MoW$_{12}$Al$_7$O$_{48}$ [P1] / r2SCAN meta-GGA / bulk modulus K: 44 GPa
SnGa$_2$O$_4$ [Ama2] / HSE06 hybrid DFT / computed minimum direct energy gap: 4.25 eV / ρ: 5.05 g/cm3 / E$_{compound}$ − E$_{competing}$ phases: 51 meV/atom